Calculated properties

| compound | space group | case | theory | remark | result |
|---|---|---|---|---|---|
| vitreous GeSe | - | reaction Ge-Se + HCl → Ge-Cl + H-Se of one molecule with one Ge-Se bond, at one 2.4 Å bond picked as typical, with the attacked Ge bonded to 4 Se, and the leaving Se to 2 Ge at an angle of 98° to the bond, with the molecule beside it, before it reacts | r2SCAN+rVV10 | a learned potential made the glass | partial charge of the attacked germanium from Bader analysis 0.94 e; partial charge (Bader) on the leaving Se -0.53 e; net Bader charge on the reacting molecule's Cl -0.42 e; Bader charge q(H) of the transferred atom 0.33 e |
| reaction Ru(cymene)(chd)* → Ru(cymene)* + chd* on Ru(10-15) precovered with 5.9 CO per nm² | - | 1.69 nm² cell, chd: 1,3-cyclohexadiene, cymene: p-cymene | harmonic transition-state theory on rev-vdW-DF2 | this method missed its lab check on clean surfaces' barriers; an adsorbate's ring lies on the surface, and has nearly left its metal; may be too fast, as any rise to the separated fragments isn't counted | log10 of the forward rate constant in s⁻¹ at 200 °C 7.7; log10 of the forward rate constant in s⁻¹ at 300 °C 8.7; log10 of the forward rate constant in s⁻¹ at 400 °C 9.5 |
| cobalt metal (Co) | P6₃/mmc | in tension along [2-1-13], other stresses relaxed | RPBE | past the first instability in PBEsol | σ_true (tension, ε = 8.8%) 15.0 GPa; σ_true (tension, ε = 10%) 15.5 GPa; σ_true (tension, ε = 11.2%) 15.2 GPa; σ_true (tension, ε = 12.5%) 12.6 GPa |
| scission of the Si-N bond of Si(NHSiH₃)(NH₂)₂-NHSiH₃ (a Si3N4 model cluster) by H₂PO₄⁻ in aqueous solution | - | 3 further explicit waters, etchant at 1 mol/L, associative path | ωB97M-V/SMD//B3LYP-D4 | this method missed its lab check | relative electronic energy of the pre-reactive complex (separated reactants set to zero) -52.0 kJ mol⁻¹; electronic energy ΔE of the first TS (formation of the silicon-oxygen bond) with the isolated reactants as zero -40.7 kJ mol⁻¹; electronic energy of intermediate 1 (adduct) referenced to the infinitely separated reactants -101.6 kJ mol⁻¹; electronic energy of TS2 (H transfer) relative to the separated reactants -66.2 kJ mol⁻¹; electronic energy of the second intermediate (adduct) relative to the isolated reactants -74.2 kJ mol⁻¹; ΔE_elec of the adduct intermediate Int3 vs. separated reactants -82.9 kJ mol⁻¹ |
| c-boron nitride | - | substitutional Mg impurity at the B site adjacent to a vacancy on the N sublattice, charge -1, spin 1/2, about Cs symmetry, nucleus: N with 4 B at 1.54 to 1.58 Å, 1.54 Å from the atom with the most spin, mean of 2 alike | HSE06 | - | principal component of A(¹⁴N) with the smallest absolute value 4.72 MHz; nitrogen-14 hyperfine interaction tensor eigenvalue with the middle absolute value 4.84 MHz; ¹⁴N hyperfine A-tensor eigenvalue with the largest absolute value 10.1 MHz; core spin-polarisation contribution to the ¹⁴N Fermi contact term -0.82 MHz |
| Rh(100) surface reaction between an adsorbed hfac ligand and NH₃* that produces H(hfac)* and NH₂* | - | Hhfac: hexafluoroacetylacetone (enol), hfac: hexafluoroacetylacetonate | harmonic transition-state theory on r2SCAN+rVV10//rev-vdW-DF2 | the same calculation in rev-vdW-DF2 missed its lab check on barriers; a lower minimum lies just before the saddle | log10 of the forward rate constant in site⁻¹ s⁻¹ at 200 °C and unit coverages 4.4; log10 of the forward rate constant in site⁻¹ s⁻¹ at 300 °C and unit coverages 5.6; log10 of the forward rate constant in site⁻¹ s⁻¹ at 400 °C and unit coverages 6.4 |
| bare Si(001)-2×1 | - | band of the twist of BH2 bonded to Si and Sn (mixed with the bend of SiH bonded to B, two Si and Sn; one mode per cell) at the reacting site after the step BH3(g) → BH2* + H* (at the two atoms of one dimer (bare Si and bare Sn)), 2.4 nm² cell | PBEsol | the product may have lower forms | vibrational frequency in the harmonic approximation 633 cm-1 |
| heavily calcium-doped GaAs (F-43m, 1.4×10²¹ dopant atoms/cm³ on 6.25% of the gallium sites) | - | periodic array of neutral dopants, at the undoped r2SCAN lattice, no spin-orbit coupling | LAK on r2SCAN geometries | not checked against measurements | Fermi level position below the valence band maximum 0.225 eV; CBM position above EF 1.646 eV |
| reaction of B(CH₃)(OH)₂ with H₂O to form B(OH)₃ and CH₄ in the gas phase | - | - | PBE0-D3(BJ)//ωB97X-D3(BJ) | - | enthalpy of reaction at 298 K -117.0 kJ mol⁻¹ |
| amorphous gallium-zinc oxide (1:2 Ga:Zn) | - | nearest metal to an H on metal at interstitial H (charge -1) | HSE06 ΔSCF on r2SCAN geometries | not checked against measurements; a learned potential made the glass; without the cell's charged background, about 0.2 eV higher per unit of positive charge; some sites include a lasting rearrangement of the glass; most sites probably have a lower form | mean Ga 2p core-level binding-energy shift over 7 Ga sites (relative to the Ga mean in the defect-free film) -0.15 eV; minimum Ga 2p core-level shift (CLS) across 7 Ga sites, referenced to the mean Ga binding energy in the defect-free film -0.55 eV; highest Ga 2p core-level shift among 7 Ga sites, relative to the mean Ga 2p binding energy of the defect-free film 0.14 eV; mean Zn 2p core-level binding-energy shift over 22 Zn sites (relative to the Zn mean in the defect-free film) -0.04 eV; minimum Zn 2p core-level shift (CLS) across 22 Zn sites, referenced to the mean Zn binding energy in the defect-free film -0.44 eV; highest Zn 2p core-level shift among 22 Zn sites, relative to the mean Zn 2p binding energy of the defect-free film 0.48 eV |
| interstitial H in amorphous In2O3 (in cells of 150 atoms) | - | - | HSE06 | a learned potential made the glass; not checked against measurements; some of its traps are shallow in r2SCAN, and may ionise in a larger cell | σ[E(OH + 2 adjacent trapped e⁻) − E(hydride)] across sites for q = -1 0.61 eV |
| Al substituting for Si at the coincidence interface of C54 TiSi2(001) with Ta-terminated WC-type TaN(0001) | - | one solute atom per 1.38 nm², matched at 7:19 surface cells, rotated by 4.2°, TaN strained by -1.2% and -1.8%, with a the shortest axis and c the longest | PBEsol | the same calculation in r2SCAN missed its lab check; an idealized interface, with no sites tried inside the TaN; the conductor would break within itself first | Rice-Wang change in cleavage work per impurity atom (negative when embrittling), impurity left on the TiSi₂ side of the cleaved interface -0.51 eV |
| bare (0001) face of beta-Si₃N₄ | - | As atom (in AsH; bonded to H, and to N and Si of the surface) of reacted AsH3 (split into AsH (on N and Si), H (on Si) and H (on N)), coverage 0.67 per nm² | r2SCAN ΔSCF on r2SCAN+rVV10 geometries | its lab check passed, but had no case like this; the surface is metastable, as it has a lower form; its calibration, in a metal, may not carry over; other products may be lower | As 3d5/2 core ionization energy (relative to the vacuum level of the surface with no adsorbate, calibrated using one experimental peak) 47.70 eV |
| aqueous half-reaction [VOF(H2O)4]⁺ + e⁻ ⇌ [VF(OH)2(H2O)3] | - | - | r2SCAN-D4/SMD//B3LYP-D4 with 12 explicit outer waters | the method's mean absolute error on like measurements is 0.30 V | standard reduction potential vs. SHE -0.11 V |
| reaction Ru(CO)4* → Ru(CO)3* + CO* on Ru/Si-terminated CsCl-type RuSi(110) precovered with 4.1 CO per nm² | - | 0.97 nm² cell | harmonic transition-state theory on RPBE//rev-vdW-DF2 | the barrier may be too high, as the path starts above the reactants' lowest state; the saddle has no imaginary mode on a rigid slab; may be too fast, as any rise to the separated fragments isn't counted | log10 of the reactive sticking probability at 300 °C, assuming no blocking by the layer -0.1 |
| bare (100) face of TiN | - | surface Ti atom (bonded to 5 N, and to S of the adsorbate; 0.1 Å below the adsorbate-free surface's top heavy atom) beside intact adsorbed SO2, coverage 0.86 per nm² | r2SCAN on r2SCAN+rVV10 geometries | - | ground-state q_Bader(Ti) 1.83 e; Bader charge of Ti with the core hole (hole charge included) 1.45 e |
| SrF2 | Fm-3m | fluorite-type structure, in shear on (001) along [110], other stresses relaxed | r2SCAN | - | volume strain εV under 21% applied shear strain 1.0 % |
| free-standing (100) slab of antipolar orthorhombic (Pbca) ZrO₂ with 6 cation layers | - | indexed on a 10.1 × 5.3 × 5.1 Å cell, with 2 HF taken up on each face per 27 Å² cell | HSE06 on r2SCAN+rVV10 geometries | not checked against measurements; the bare film is only metastable | integral adsorption energy per HF, starting from the uncovered film (negative for exothermic uptake) -2.145 eV |
| CH₃ adsorbate on Al/Cu-terminated θ-phase CuAl₂(101) | - | - | RPBE//rev-vdW-DF2 | the same calculation in rev-vdW-DF2 missed its lab check | binding energy to the surface (negative if bound) -1.79 eV; formation energy with CH₄(g) and H₂(g) as reference states 0.58 eV |
| I-doped In₂O₃ (Ia-3, 9.5×10²⁰ cm⁻³, 2.08% of O sites substituted) | - | periodic array of neutral dopants, at the undoped r2SCAN lattice, no spin-orbit coupling | r2SCAN | not checked against measurements | doping-induced shift of the lowest sublevel of the split valence band edge -0.161 eV; SW of the lowest VBM sublevel 25 %; energy of the second-lowest VBM-derived level in the doped crystal relative to the undoped VBM -0.059 eV; spectral weight of the second-lowest VBM-derived level 11 %; shift of the third-lowest valence-band-edge sublevel upon doping -0.009 eV; spectral weight of the third-lowest split valence-band-edge level 52 % |
| AlI₃* → AlI₂* + I* step on Al/Ni-terminated NiAl(110) carrying 2.4 preadsorbed acetylacetonate (acac) ligands per nm² | - | 1.64 nm² cell, acac: acetylacetonate | RPBE//rev-vdW-DF2 | it may split as it lands; the saddle has no imaginary mode on a rigid slab; DFT didn't follow the whole path; the reactant is unbound in this method, so this means little | activation barrier relative to the adsorbed reactant 0.04 eV |
| Nb on Mo's site beside P on S's site in free-standing monolayer 2H-MoS2 | - | - | HSE06 | such values missed their lab check | (0/−) defect level above the top of the valence band 0.72 eV; (0/−) defect level below the bottom of the conduction band 1.50 eV; defect level ε(0/-1) with respect to the vacuum level -5.66 eV; (−/2−) defect level above the top of the valence band 1.87 eV; (−/2−) defect level below the bottom of the conduction band 0.35 eV; defect level ε(-1/-2) with respect to the vacuum level -4.50 eV |
| sphalerite-structure BeO:Zn (25 at.% of cations) | - | stress-free, one quasi-random Be36Zn12O48 cell | r2SCAN+rVV10 | - | mean qB(Be) 1.76 e; mean qB(Zn) 1.27 e; mean qB(O) -1.64 e |
| hydroxylated anatase TiO2(001), with 4.7 terminal OH per nm² | - | F atom (bonded to Ti of the surface) of intact adsorbed ClF3, coverage 0.78 per nm² | PBEsol ΔSCF on r2SCAN+rVV10 geometries | not checked against measurements; the real surface's full reconstruction is left out; partly dissociated, with a bond stretched by over 18% | F 1s binding energy shift with respect to the mean F bonded to Cl in the free ClF₃ molecule (3 atoms) -3.38 eV |
| Ge₄SeS₃ | P1̄ | substitutional I impurity at the Se site, an ordered alloy | r2SCAN+rVV10 | this charge state isn't settled | Q_Bader(I), q = -1 -0.37 e |
| substitutional Si replacing Hf at the monoclinic HfO₂ (110) twin boundary | - | charge 0, one solute atom per 1.15 nm² | DD-PBE0 | not checked against measurements; the cut leaves faces that lie above the crystal's plain ones | free-surface minus interface segregation energy per solute atom (Rice-Wang, negative = embrittling), with the most stable site on either fracture surface -0.97 eV |
| β-carborundum | - | substitutional Sb impurity at the C site, charge +1 | PBEsol (partly with r2SCAN force constants) + T-matrix | not checked against measurements; the defect's scattering is probably a little low; a charged defect's resonance can depend on the cell's size | lowest phonon scattering resonance frequency (sharp or broad) from phase-shift analysis 3.8 THz |
| (Mg, Si) co-doped layered hexagonal AlN with 16.7% Mg and 16.7% Si on the cation sites, layers held flat | - | clamped to the wurtzite phase's (0001) plane at -1% biaxial strain, one quasi-random Al32Mg8Si8N48 cell | r2SCAN+rVV10 | - | CN_eff(Al) 3.4; mean bond length at Al sites 1.803 angstrom; CN_eff(Mg) 3.8; mean bond length at Mg sites 1.944 angstrom; CN_eff(Si) 3.3; mean bond length at Si sites 1.700 angstrom |
| α-cristobalite SiO₂(101) with a single-silanol density of 4.9 nm⁻² | - | band of the skeletal bend at C bonded to three C and N (mixed with the skeletal bend at Mo bonded to three N and O; rock of CH3 bonded to C; one mode per cell) at the reacting site after the step O-H* + Mo(NtBu)2(NMe2)2 → O-Mo(NtBu)2(NMe2)* + HNMe2, 1.6 nm² cell | rev-vdW-DF2 | such values missed their lab check in r2SCAN+rVV10; the product may have lower forms | vibrational frequency in the harmonic approximation 454 cm-1 |
| 2H-WSe₂ (space group P63/mmc) with Cl replacing 2.08% of the Se atoms (6.7×10²⁰ cm⁻³) | - | bulk layered crystal, periodic array of neutral dopants, at the undoped r2SCAN+rVV10 lattice, no spin-orbit coupling | HSE06 on r2SCAN+rVV10 geometries | not checked against measurements | band velocity at the Fermi surface normalized to the undoped band's (corrected for the dopant array's band folding) 0.94; Bloch character of the unfolded band at the Fermi energy 86 %; Cl contribution to the band at the Fermi level 2.0 %; projected weight of the undoped band on the atom to be replaced, at the Fermi surface 0.5 % |
| phosphosilicate glass with one P to eight Si (modelled as Si32P4O74) | - | reaction P=O + HCl → P(Cl)-OH of one molecule with one P=O bond, at one 1.45 Å bond picked for a low transition state and for a low product, with the attacked P bonded to 4 O, and the double bond's O to 1 P | PBE0-D3(BJ) on r2SCAN+rVV10 geometries | barely checked against measurements; the glass is a bond-switching model; probably about 0.2 eV too low, to judge by coupled cluster on molecules; a higher saddle may lie on the way | reaction barrier measured from the free molecule and the empty glass 0.98 eV; energy barrier relative to the most stable pre-reaction complex at the bond 0.06 eV |
| amorphous indium gallium zinc oxide with an atomic ratio of In:Ga:Zn = 1:2:1 | - | O atom (bonded to 1 In and 2 Ga; 3.56 Å from the defect) at interstitial H (charge -1; as a hydroxyl; nearest metals Ga at 2.3 Å, Ga at 2.4 Å, In at 2.5 Å, Ga at 2.6 Å and In at 2.9 Å) | r2SCAN | not checked against measurements; a learned potential made the glass; metals trap two of the electrons, and in HSE06 such forms are almost never as stable as charge +1; includes a lasting rearrangement of the glass; without the cell's charged background, about 0.2 eV higher per unit of positive charge; with the core hole its sign may differ | O 1s binding energy shift without final-state effects, relative to the O average in the defect-free film 0.30 eV; ΔEB(O 1s, initial state) with respect to the same site in the defect-free cell -0.01 eV |